First-principles data

With r²SCAN+rVV10, we obtain for LaScSb2 in R-3m, rhombohedral a Drude plasma energy ħΩ_p of 2.02 eV, a root-mean-square Fermi velocity of 6.01 ×10⁵ m/s, a bulk resistivity × electron mean free path of 73.4 ×10⁻¹⁶ Ω m², a min. plasma freq. of 1.99 eV, a maximum plasma frequency of 2.08 eV and a ρ × λ (best axis) of 69.5 ×10⁻¹⁶ Ω m². With r2SCAN meta-GGA, we obtain for Zr2IrZn in Amm2, orthorhombic a Drude plasma energy ħΩ_p of 2.79 eV, a root-mean-square Fermi velocity of 3.08 ×10⁵ m/s, a bulk resistivity × electron mean free path of 21.2 ×10⁻¹⁶ Ω m², a min. plasma freq. of 1.71 eV, a maximum plasma frequency of 3.75 eV and a ρ × λ (best axis) of 12.8 ×10⁻¹⁶ Ω m². With r2SCAN meta-GGA, we obtain for CaPdSn4 in P21/m, monoclinic a Drude plasma energy ħΩ_p of 4.47 eV, a root-mean-square Fermi velocity of 6.55 ×10⁵ m/s, a bulk resistivity × electron mean free path of 17.6 ×10⁻¹⁶ Ω m², a min. plasma freq. of 3.95 eV, a maximum plasma frequency of 4.83 eV and a ρ × λ (best axis) of 14.7 ×10⁻¹⁶ Ω m². With r2SCAN meta-GGA, we obtain for Sc3CNS in P-3m1, trigonal a Drude plasma energy ħΩ_p of 2.49 eV, a root-mean-square Fermi velocity of 3.63 ×10⁵ m/s, a bulk resistivity × electron mean free path of 31.9 ×10⁻¹⁶ Ω m², a min. plasma freq. of 0.19 eV, a maximum plasma frequency of 3.05 eV and a ρ × λ (best axis) of 21.3 ×10⁻¹⁶ Ω m². Calculations on Ba3Ni2Zn in Pnma, orthorhombic with r2SCAN meta-GGA yield a Drude plasma energy ħΩ_p of 1.39 eV, a root-mean-square Fermi velocity of 1.96 ×10⁵ m/s, a bulk resistivity × electron mean free path of 54.1 ×10⁻¹⁶ Ω m², a min. plasma freq. of 1.20 eV, a maximum plasma frequency of 1.69 eV and a ρ × λ (best axis) of 39.1 ×10⁻¹⁶ Ω m². Calculations on Sc3Co2 in C2/m, monoclinic with r2SCAN meta-GGA yield a Drude plasma energy ħΩ_p of 1.66 eV, a root-mean-square Fermi velocity of 1.87 ×10⁵ m/s, a bulk resistivity × electron mean free path of 35.0 ×10⁻¹⁶ Ω m², a min. plasma freq. of 1.34 eV, a maximum plasma frequency of 1.95 eV and a ρ × λ (best axis) of 25.7 ×10⁻¹⁶ Ω m². Calculations on Sc2InAlC in P4/mmm, tetragonal with r2SCAN meta-GGA yield a Drude plasma energy ħΩ_p of 2.32 eV, a root-mean-square Fermi velocity of 5.40 ×10⁵ m/s, a bulk resistivity × electron mean free path of 52.3 ×10⁻¹⁶ Ω m², a min. plasma freq. of 2.31 eV, a maximum plasma frequency of 2.32 eV and a ρ × λ (best axis) of 49.4 ×10⁻¹⁶ Ω m². Calculations on Sr5Ca4 in I4/mmm, tetragonal with r2SCAN meta-GGA yield a Drude plasma energy ħΩ_p of 2.94 eV, a root-mean-square Fermi velocity of 3.53 ×10⁵ m/s, a bulk resistivity × electron mean free path of 22.6 ×10⁻¹⁶ Ω m², a min. plasma freq. of 2.80 eV, a maximum plasma frequency of 3.19 eV and a ρ × λ (best axis) of 20.3 ×10⁻¹⁶ Ω m². With r2SCAN meta-GGA, we obtain for V6Mo5Ge in Immm a Drude plasma energy ħΩ_p of 3.72 eV, a root-mean-square Fermi velocity of 3.54 ×10⁵ m/s, a bulk resistivity × electron mean free path of 13.7 ×10⁻¹⁶ Ω m², a min. plasma freq. of 3.45 eV, a maximum plasma frequency of 4.03 eV and a ρ × λ (best axis) of 11.3 ×10⁻¹⁶ Ω m². Calculations on Mg5Pt6Au in Immm, orthorhombic with r2SCAN meta-GGA yield a Drude plasma energy ħΩ_p of 5.81 eV, a root-mean-square Fermi velocity of 8.78 ×10⁵ m/s, a bulk resistivity × electron mean free path of 13.4 ×10⁻¹⁶ Ω m², a min. plasma freq. of 5.36 eV, a maximum plasma frequency of 6.45 eV and a ρ × λ (best axis) of 11.2 ×10⁻¹⁶ Ω m². With r²SCAN+rVV10, we obtain for Sr2CaYTe4 in P2/m, monoclinic a Drude plasma energy ħΩ_p of 3.04 eV, a root-mean-square Fermi velocity of 6.43 ×10⁵ m/s, a bulk resistivity × electron mean free path of 34.9 ×10⁻¹⁶ Ω m², a min. plasma freq. of 2.86 eV, a maximum plasma frequency of 3.29 eV and a ρ × λ (best axis) of 31.1 ×10⁻¹⁶ Ω m². Calculations on Sr2AgAu4Al3 in P-4m2 with r2SCAN meta-GGA yield a Drude plasma energy ħΩ_p of 5.11 eV, a root-mean-square Fermi velocity of 7.16 ×10⁵ m/s, a bulk resistivity × electron mean free path of 14.2 ×10⁻¹⁶ Ω m², a min. plasma freq. of 3.96 eV, a maximum plasma frequency of 5.59 eV and a ρ × λ (best axis) of 11.6 ×10⁻¹⁶ Ω m².